Simulation summary

With DFT-r2SCAN, we obtain for Zr2Cu7 (C2/m) a crystallographic density D_x of 8.42 g/cm3, an energy relative to competing phases of 6 meV atom⁻¹, a cohesive energy E_c of 4.46 eV/atom and a DOS at E_F of 0.64 per eV per atom. Calculations on Pt2SnSb2Te (Pm, #6) (spin polarization neglected) with DFT-r2SCAN yield a crystallographic density D_x of 10.13 g/cm3, a cohesive energy E_c of 4.20 eV/atom and a DOS at E_F of 0.154 per eV per atom. With r2SCAN+U, we obtain for sarcopside-type Ni3(PO4)2 (P21/c) a crystallographic density D_x of 4.38 g/cm3 and an energy relative to competing phases of -31 meV atom⁻¹. With DFT-r2SCAN, we obtain for DyAuGe (P63mc, #186) a crystallographic density D_x of 11.54 g/cm3, an energy relative to competing phases of -99 meV atom⁻¹ and a DOS at E_F of 0.12 per eV per atom. Calculations on Cu2GeTeS2 (Cc, #9) with DFT-r2SCAN yield a crystallographic density D_x of 5.20 g/cm3, an energy relative to competing phases of 22 meV atom⁻¹ and a cohesive energy E_c of 3.61 eV/atom. Calculations on Cd4ZnTe5 (I-4) with r2SCAN+rVV10 yield a crystallographic density D_x of 5.77 g/cm3, an energy relative to competing phases of 3 meV atom⁻¹ and a cohesive energy E_c of 2.47 eV/atom. Calculations on Gd3SbO7 (Cmcm) with DFT-r2SCAN yield a crystallographic density D_x of 7.77 g/cm3, an energy relative to competing phases of -62 meV atom⁻¹ and a cohesive energy E_c of 6.29 eV/atom. With r2SCAN+U, we obtain for MnZrO3 (R-3) a crystallographic density D_x of 5.23 g/cm3 and an energy relative to competing phases of 40 meV atom⁻¹. With DFT-r2SCAN, we obtain for Li2LaTa2O7 (I4/mmm, #139) a crystallographic density D_x of 7.24 g/cm3, an energy relative to competing phases of 53 meV atom⁻¹, a cohesive energy E_c of 6.62 eV/atom and a DOS at E_F of 0.11 per eV per atom. With DFT-r2SCAN, we obtain for KCr3S5 (C2/m) a crystallographic density D_x of 3.42 g/cm3, an energy relative to competing phases of -2 meV atom⁻¹ and a cohesive energy E_c of 4.08 eV/atom. With DFT-r2SCAN, we obtain for stillwellite-type BaBAsO5 a crystallographic density D_x of 4.57 g/cm3, an energy relative to competing phases of -22 meV atom⁻¹ and a cohesive energy E_c of 5.56 eV/atom. Calculations on Pb3Ga3TaSi2O14 (P321, #150) with DFT-r2SCAN yield a crystallographic density D_x of 6.93 g/cm3, an energy relative to competing phases of 8 meV atom⁻¹ and a cohesive energy E_c of 5.53 eV/atom. Calculations on Mn4C (Pm-3m, #221) with DFT-r2SCAN yield a crystallographic density D_x of 6.02 g/cm3, an energy relative to competing phases of -29 meV atom⁻¹, a cohesive energy E_c of 4.18 eV/atom and a DOS at E_F of 0.42 per eV per atom. With DFT-r2SCAN, we obtain for Pb2TeSe (R-3m) a crystallographic density D_x of 8.04 g/cm3, an energy relative to competing phases of 9 meV atom⁻¹ and a cohesive energy E_c of 3.19 eV/atom. Calculations on Ba4Ir3O10 (Cmce, #64) with DFT-r2SCAN yield a crystallographic density D_x of 8.41 g/cm3, an energy relative to competing phases of -7 meV atom⁻¹, a cohesive energy E_c of 5.38 eV/atom and a DOS at E_F of 0.07 per eV per atom. With DFT-r2SCAN, we obtain for K4Mg3H10 (I4/mmm, #139) a crystallographic density D_x of 1.69 g/cm3, an energy relative to competing phases of 0 meV atom⁻¹ and a cohesive energy E_c of 2.23 eV/atom. With DFT-r2SCAN, we obtain for Ti6PdIn (Pm-3) a crystallographic density D_x of 6.20 g/cm3, an energy relative to competing phases of 26 meV atom⁻¹, a cohesive energy E_c of 4.56 eV/atom and a DOS at E_F of 1.05 per eV per atom. Calculations on Ti2GeN (P63/mmc, #194) with DFT-r2SCAN yield a crystallographic density D_x of 5.94 g/cm3, an energy relative to competing phases of 24 meV atom⁻¹, a cohesive energy E_c of 5.81 eV/atom and a DOS at E_F of 0.50 per eV per atom. Calculations on Ga4Sn3O12 (P-1, #2) with r2SCAN+rVV10 yield a crystallographic density D_x of 6.81 g/cm3, an energy relative to competing phases of 105 meV atom⁻¹ and a cohesive energy E_c of 4.94 eV/atom. With DFT-r2SCAN, we obtain for Ca3ScAl8 (R3m) a crystallographic density D_x of 2.60 g/cm3, an energy relative to competing phases of 27 meV atom⁻¹, a cohesive energy E_c of 3.63 eV/atom and a DOS at E_F of 0.43 per eV per atom. With r2SCAN+rVV10, we obtain for Te17Se12 (P1, #1) a crystallographic density D_x of 5.14 g/cm3, an energy relative to competing phases of 124 meV atom⁻¹ and a cohesive energy E_c of 2.48 eV/atom. Calculations on Cu2GeTe2Se (Cc, #9) with DFT-r2SCAN yield a crystallographic density D_x of 5.86 g/cm3, an energy relative to competing phases of 40 meV atom⁻¹ and a DOS at E_F of 0.13 per eV per atom. With DFT-r2SCAN, we obtain for Ti4SiC2 (Cmcm, #63) a crystallographic density D_x of 4.55 g/cm3, an energy relative to competing phases of 47 meV atom⁻¹, a cohesive energy E_c of 6.40 eV/atom and a DOS at E_F of 0.43 per eV per atom. Calculations on In2Ga4O9 (P-3c1, #165) with DFT-r2SCAN yield a crystallographic density D_x of 6.80 g/cm3, an energy relative to competing phases of 51 meV atom⁻¹ and a cohesive energy E_c of 4.74 eV/atom. Calculations on MgBeTe2 (I-42d, #122) with DFT-r2SCAN yield a crystallographic density D_x of 4.32 g/cm3, an energy relative to competing phases of 39 meV atom⁻¹ and a cohesive energy E_c of 3.24 eV/atom. With DFT-r2SCAN, we obtain for Ni5O6 (C2/m, #12) a crystallographic density D_x of 6.21 g/cm3, an energy relative to competing phases of 44 meV atom⁻¹ and a cohesive energy E_c of 4.77 eV/atom. Calculations on chalcopyrite NaPN2 with DFT-r2SCAN yield a crystallographic density D_x of 3.17 g/cm3, an energy relative to competing phases of -210 meV atom⁻¹ and a cohesive energy E_c of 4.31 eV/atom. With DFT-r2SCAN, we obtain for Sc5As4Te (Immm, #71) a crystallographic density D_x of 5.04 g/cm3, an energy relative to competing phases of 31 meV atom⁻¹, a cohesive energy E_c of 4.94 eV/atom and a DOS at E_F of 0.21 per eV per atom. With DFT-r2SCAN, we obtain for Hg2CdTe2Se (Imm2, #44) a crystallographic density D_x of 7.06 g/cm3, an energy relative to competing phases of 35 meV atom⁻¹ and a cohesive energy E_c of 1.86 eV/atom. Calculations on MgCl6 (P-1, #2) with DFT-r2SCAN yield a crystallographic density D_x of 2.18 g/cm3, an energy relative to competing phases of 56 meV atom⁻¹ and a cohesive energy E_c of 2.29 eV/atom. With DFT-r2SCAN, we obtain for Rb2ZnH4 (Pnma, #62) a crystallographic density D_x of 3.10 g/cm3, an energy relative to competing phases of -45 meV atom⁻¹ and a cohesive energy E_c of 2.08 eV/atom. Calculations on NdSb (Fm-3m, #225) with DFT-r2SCAN yield a crystallographic density D_x of 6.74 g/cm3, an energy relative to competing phases of -279 meV atom⁻¹ and a DOS at E_F of 0.11 per eV per atom.